First-principles data

| Formula | Symmetry | System | Theory | E_vac − E_F [eV] |
|---|---|---|---|---|
| SrPd2Tl2 | No. 62 | (113) facet | r2SCAN | 3.59 |
| Zr9O2N4 | P-3c1 | (11-20) surface | PBEsol | 3.38 |